the Mo/BAs(001) interface was studied in r2SCAN with HSE06 band edges (remark: this method failed a lab check: a barrier's change between two contacts on one III–V crystal; this method failed a lab check: a barrier's change between two nitrides or other such compounds on Si or Ge), where its Ec − EF at the interface equals 1.26 eV and its EF − Ev at the interface equals 0.50 eV. Within r2SCAN+rVV10 with HSE06 band edges, the As2Te3(201)/AlInP2(100) [zincblende (110)] heterojunction is found to have a valence band lineup (As2Te3 measured from AlInP2) of 0.52 eV and a conduction band lineup (As2Te3 measured from AlInP2) of -1.00 eV. Ge/In0.0625Al0.9375As0.6875P0.3125 on GaAs(110) was studied in HSE06 + SOC (remark: this method failed a lab check: barrier for electrons), where its conduction band lineup (In0.0625Al0.9375As0.6875P0.3125 measured from Ge) equals -0.014 eV. P63/mmc Ti2InN(0001) on I4/m Ga2Te5(100) was studied in r2SCAN+rVV10 (remark: this method failed a lab check: work of separation), where its ideal work of separation equals 2.55 J m-2. Fm-3m Li2Se(110) on I-42m Cu2ZnGeS4(110) was studied in r2SCAN+rVV10 with HSE06 band edges, where its valence band lineup (Li2Se measured from Cu2ZnGeS4) equals -0.34 eV and its conduction band lineup (Li2Se measured from Cu2ZnGeS4) equals 1.67 eV. Within DFT (r2SCAN), Ga in place of Si at the interface of NiSi(212) on Si(001) (1.69×10¹⁴ per cm²) (remark: an idealized interface; this method failed its lab check) is found to have a Schottky barrier height for electrons, φBn of 0.57 eV and a hole barrier height of 0.21 eV. Within HSE06 + SOC, the GaSb/In0.5Ga0.5As0.375Sb0.625 heterojunction grown on AlSb(001) is found to have a conduction band lineup (In0.5Ga0.5As0.375Sb0.625 measured from GaSb) of -0.398 eV, a valence band lineup (GaSb measured from In0.5Ga0.5As0.375Sb0.625) of 0.177 eV, a computed band gap Eg of GaSb of 0.466 eV and a computed band gap Eg of In0.5Ga0.5As0.375Sb0.625 of 0.245 eV. Within DFT (r2SCAN), largely disordered BaHf on amorphous HfO2 with 7 O/nm² between them (remark: a learned potential made the glass; this method failed its lab check) is found to have an effective work function of 3.425 eV.